{"formula": "bare GaN(10-10)", "case": "surface Ga atom (bonded to 3 N, and to O of the adsorbate; level with the adsorbate-free surface's top heavy atom; Ga-N 1.87 to 1.95 Å, Ga-adsorbate O 2.16 Å) beside intact adsorbed CO2, coverage 1.01 per nm²", "xc": "PBEsol ΔSCF on r2SCAN+rVV10 geometries", "remark": "its lab check passed, but had no case like this", "binding energy offset of the gallium 2p3/2 photoemission peak from the substrate's own peak [eV]": 0.51}
{"formula": "OH-terminated β-Ga₂O₃(010) with 5.8 terminal and 5.8 bridging hydroxyls per nm²", "case": "Ga atom (in CH2Ga; bonded to C, and to 3 O of the surface) of the adsorbed product of the step O-GaMe2* → O-Ga(CH2)* + CH4 (earlier: GaMe3 binds at O-H and loses Me as CH4), coverage 0.73 per nm²", "xc": "r2SCAN ΔSCF on r2SCAN+rVV10 geometries", "remark": "its lab check passed, but had no case like this; the product may have lower forms", "binding energy offset of the gallium 2p3/2 photoemission peak from the substrate's own peak [eV]": 0.36, "initial-state component of the Ga 2p3/2 binding energy shift with respect to the substrate line [eV]": 0.43, "final-state relaxation term in BE(Ga 2p3/2) − BE(substrate Ga 2p3/2) [eV]": -0.07}